Simulation summary

r2SCAN predicts that tetragonal MgAg4Ga (P4/mmm) has an interband imaginary permittivity ε″ at 3 eV of 4.9 and an interband imaginary permittivity ε″ at 5 eV of 3.5.
r2SCAN predicts that FeB-type LaCu has an interband imaginary permittivity ε″ at 3 eV of 8.4 and an interband imaginary permittivity ε″ at 5 eV of 5.6.
r2SCAN predicts that rhombohedral Sc8C3N (R-3m) has an interband imaginary permittivity ε″ at 3 eV of 5.9 and an interband imaginary permittivity ε″ at 5 eV of 7.5.
r2SCAN predicts that rhombohedral TiV2C2 (R-3m) has an interband imaginary permittivity ε″ at 0.5 eV of 56, an interband imaginary permittivity ε″ at 0.75 eV of 49, an interband imaginary permittivity ε″ at 1 eV of 38, an interband imaginary permittivity ε″ at 1.25 eV of 33, an interband imaginary permittivity ε″ at 1.5 eV of 32 and an interband imaginary permittivity ε″ at 2 eV of 21.